Q: What does GGA-PBE give for Nb2Fe21C6 [Fm-3m]?
A: The largest local magnetic moment (spin contribution) is 2.470 μB.

Q: What does GGA-PBEsol give for γ-tungstic oxide (+2.4% biaxial strain in the (100) plane, other dimensions held) (remark: doubtful: the result may have an error that comes from the set-up or the analysis)?
A: The maximum first-shell bond length around oxygen is 2.043 Å.

Task: estimate the GGA-PBEsol result for ScGa₂AlO₆ [No. 8].
Answer: a-axis length 10.95 Å, b lattice parameter 3.003 Å, c-axis lattice parameter 6.476 Å, theoretical density 4.982 g/cc, nearest-neighbor distance averaged over all atoms 1.900 Å and angle β between the conventional lattice vectors a and c 105.7 degrees

Q: What does PBEsol0 give for lithium orthoantimonate [No. 215]?
A: The calculated minimum direct band gap is 6.032 eV.

Q: What does WC give for Hg₂SnSe₂Te [No. 156] (at 1.5 GPa)?
A: The average DOS within approximately ±0.2 eV of the Fermi level is 0.258 states/eV per atom.

Task: estimate the PET-OMAD-S (machine-learned potential) result for PbSnCdS3 [I4mm] (remark: without LO-TO splitting).
Answer: maximum zone-center phonon frequency (no LO-TO splitting) 260 1/cm

Q: What does PBEsol+D3(BJ)-ATM give for ZrReS4 [P-6m2] (on the lattice of MoReS4)?
A: The average DOS within approximately ±0.2 eV of the Fermi level is 0.745 states/eV per atom.

Q: What does GGA-PBEsol give for Ga₂AlAs₃ [No. 186]?
A: The average electron effective mass is 0.05 m0.